## MoW2Se6 [P-6m2]
r2SCAN results
ordinary index of refraction no (E ⊥ c): 3.803
nc: 2.368

## InAuMg2S4 [I-42m]
r2SCAN results
ordinary index of refraction no (E ⊥ c): 2.394
nc: 2.288

## SrP [P-62m]
r2SCAN and r2SCAN+rVV10 results
ordinary index of refraction no (E ⊥ c): 2.410
nc: 2.896

## Ca2Si5N8 [Cc]
r2SCAN results
n (E ∥ b): 2.000
refractive index n for polarisation along θ = 18° from z, φ = 0° from x: 2.018
refractive index n for polarisation along θ = 72° from z, φ = 180° from x: 2.024

## Pt4ZrHf2Sb4 [I-42m]
r2SCAN results
ordinary index of refraction no (E ⊥ c): 3.973
nc: 3.904

## La3Ga5SiO14 [P3]
r2SCAN results
ordinary index of refraction no (E ⊥ c): 1.924
nc: 1.932
measured: La3Ga5SiO14 (P321): refractive index = 1.9 (single crystal, in the basal plane, typical value); La3Ga5SiO14 (langasite, P321): refractive index = 1.921 (single crystal, at 589 nm, along c, 298 K)

## bikitaite (LiAlSi2O6·H2O) [P1]
r2SCAN results
refractive index n for polarisation along θ = 54° from z, φ = 92° from x: 1.510
refractive index n for polarisation along θ = 36° from z, φ = −85° from x: 1.520
refractive index n for polarisation along θ = 89° from z, φ = −177° from x: 1.526

## CHKN2 [P2_12_12_1]
r2SCAN and r2SCAN+rVV10 results
refractive index na (E ∥ a): 1.602
n (E ∥ b): 1.586
nc: 1.590

## Al2BaSb2O7 [R32]
r2SCAN results
ordinary index of refraction no (E ⊥ c): 1.840
nc: 1.730

## WYN3 [R3c]
r2SCAN results
ordinary index of refraction no (E ⊥ c): 3.433
nc: 2.988

## ordered MgTe0.5S0.5 [I-42d]
r2SCAN and r2SCAN+rVV10 results
ordinary index of refraction no (E ⊥ c): 2.124
nc: 2.130

## KIO2F2 [Pca2_1]
r2SCAN results
refractive index na (E ∥ a): 1.628
n (E ∥ b): 1.567
nc: 1.624
measured: refractive index = 1.554 (at 1064 nm, least principal value)